Within r²SCAN, Bi3Mg8Rh2 (Cmmm) is found to have an imaginary part of the interband dielectric function at 3 eV of 13 and an imaginary part of the interband dielectric function at 5 eV of 6.7.
Within r²SCAN, Mg6Sc2Y (P6/mmm) is found to have an imaginary part of the interband dielectric function at 3 eV of 7.2 and an imaginary part of the interband dielectric function at 5 eV of 5.4.
C14 Fe2Mo was studied in r²SCAN, where its imaginary part of the interband dielectric function at 0.5 eV equals 67, its imaginary part of the interband dielectric function at 0.75 eV equals 54, its imaginary part of the interband dielectric function at 1 eV equals 48, its imaginary part of the interband dielectric function at 1.25 eV equals 40, its imaginary part of the interband dielectric function at 1.5 eV equals 40 and its imaginary part of the interband dielectric function at 2 eV equals 38.
Within r²SCAN, Cu2Si3Zr2 (Cmcm) is found to have an imaginary part of the interband dielectric function at 3 eV of 18 and an imaginary part of the interband dielectric function at 5 eV of 11.
Within r²SCAN, Mn3TiV2 (P4/mmm) is found to have an imaginary part of the interband dielectric function at 3 eV of 21 and an imaginary part of the interband dielectric function at 5 eV of 9.9.
Within r²SCAN, As2BaNi2 (C2/c) is found to have an imaginary part of the interband dielectric function at 0.5 eV of 60, an imaginary part of the interband dielectric function at 0.75 eV of 36, an imaginary part of the interband dielectric function at 1 eV of 27, an imaginary part of the interband dielectric function at 1.25 eV of 20, an imaginary part of the interband dielectric function at 1.5 eV of 15 and an imaginary part of the interband dielectric function at 2 eV of 9.4.
PdPrZn (P-62m) was studied in r²SCAN, where its imaginary part of the interband dielectric function at 3 eV equals 10 and its imaginary part of the interband dielectric function at 5 eV equals 5.7.
NbPdSn (P63/mmc) was studied in r²SCAN, where its imaginary part of the interband dielectric function at 3 eV equals 15 and its imaginary part of the interband dielectric function at 5 eV equals 14.